DFT results

Formula & Symmetry & Case & Functional & Remark & Result & expt. \\
\hline
PdYBC & No. 129 & neutral Pd antisite on the Y site, 32-atom cell & r2SCAN meta-GGA & - & density of states within about 0.4 eV of the Fermi level 0.217 states/eV per atom & - \\
HgCu$_{2}$SiS$_{2}$Te$_{2}$ & No. 42 & - & DFT-LDA & - & calculated band gap 0.0 eV & - \\
potassium sodium gold selenide (KNaAu$_{2}$Se$_{2}$) & No. 38 & neutral Se antisite on the Au site, 24-atom cell & r2SCAN meta-GGA & - & largest shift of a host atom 0.566 Å & - \\
A15 IrV$_{3}$ & - & Ir-site Li, 1 in 8 & r2SCAN meta-GGA & - & lattice constant a 4.753 Å; mean distance from the doped site to its 12 nearest neighbours 2.670 Å; change in volume per atom -0.195 % & - \\
BaMg & P4/mmm & - & r2SCAN meta-GGA & - & formation energy -0.1 eV per atom & - \\
Ir7Zn & Fm-3m & neutral C interstitial, 32-atom cell & optB86b-vdW & doubtful & density of states within about 0.4 eV of the Fermi level 0.776 states/eV per atom & - \\
tetragonal potassium azide & No. 140 & - & HSE06 hybrid DFT & - & bulk modulus 21 GPa & bulk modulus 18.6 GPa \\
SnGe4 & C2/m & Sb substituting for Sn, 1 in 6 & r2SCAN-L & doubtful: it includes the strain energy of another functional's geometry & substitution energy 0.2 eV & - \\
Ti-Rh-Pt compound Ti$_{3}$RhPt$_{2}$ & No. 123 & (101) slab, 10.9 Å film & HSE06 hybrid DFT & - & calculated band gap 0.0 eV & - \\
Ta-W compound Ta$_{3}$W$_{5}$ & No. 123 & (110) slab, 6.8 Å film & r2SCAN meta-GGA & - & mean distance to the nearest neighbour 2.709 Å; distance between the film's outermost nuclei 4.532 Å; shortest distance between two atoms 2.650 Å & - \\
Sc-Ir-Co compound Sc$_{3}$Ir$_{2}$Co & No. 164 & Sc-site Zr (next to 1 Co and 7 Ir), 16.7% Zr & MN15-L & doubtful: the average over energy may be far from the value at the Fermi level itself, and can even change the other way & spin polarisation near the Fermi level 35.05 % & - \\
Zr3Zn3N & Fd-3m & Sb substituting for Zn (12-fold site), 1 in 12 & DFT (PBEsol) & - & density of states within about 0.4 eV of the Fermi level 0.620 states/eV per atom & - \\
SnGeSe$_{2}$ & No. 11 & sheet, 2 layers & HISS & - & calculated smallest direct gap 1.952 eV & - \\
AlIn$_{2}$P$_{2}$As & No. 156 & In-site Cd (site 1 of 4), 1 in 16 & TASK & doubtful: the moment doesn't fit the electron count, so bands are partly filled on this k-mesh & net spin moment of the cell 0.555 μB; largest spin moment on one atom 0.066 μB & - \\
Mn-Fe-Co-Ni compound MnFeCoNi & No. 119 & (100) slab, 3.5 Å film & HSE06 hybrid DFT & - & magnetic moment 2.5 μB per atom & - \\
SnTeS4 & C2/m & - & rVV10 & doubtful & hole mass (harmonic mean over directions) 0.669 m_e & - \\
Ca-Sc-Ga compound CaSc$_{4}$Ga$_{5}$ & No. 123 & (110) slab, 7.1 Å film & DFT (PBEsol) & - & work function 3.8 eV & - \\
hafnium palladium antimonide (Hf$_{2}$PdSb$_{3}$) & No. 115 & Pd-site Pt, 1 in 4 & r2SCAN meta-GGA & - & substitution energy -0.3 eV & - \\
Ba-Pt-Zn compound BaPtZn & No. 194 & (11$\bar{2}$0) slab, 6.6 Å film & r2SCAN meta-GGA & - & density of states within about 0.2 eV of the Fermi level 0.415 states/eV per atom & - \\
LaZrPd2 & P4/mmm & - & TM & - & density of states within about 0.2 eV of the Fermi level 0.981 states/eV per atom; mean Fermi velocity 3.715 10⁵ m/s & - \\
niobium molybdenum oxide (Nb$_{2}$Mo$_{2}$O$_{11}$) & No. 166 & sheet, 2 layers & HSE12 & - & electron affinity 6.1 eV & - \\
hafnium zirconium titanium nitride (Hf$_{2}$Zr$_{4}$TiN$_{7}$) & No. 8 & neutral Zr vacancy defect (site 4 of 4), 42-atom cell & HSEsol & - & density of states within about 0.4 eV of the Fermi level 0.265 states/eV per atom & - \\
cesium strontium chloride (CsSrCl$_{3}$) & No. 127 & (100) slab, 3.9 Å film & MS1 & - & surface energy 0.3 J/m² & - \\
Mg-Sc-Au compound MgScAu$_{2}$ & No. 225 & (110) slab, 14.0 Å film & DFT-LDA & doubtful: it includes the strain energy of another functional's geometry & surface energy 1.3 J/m² & - \\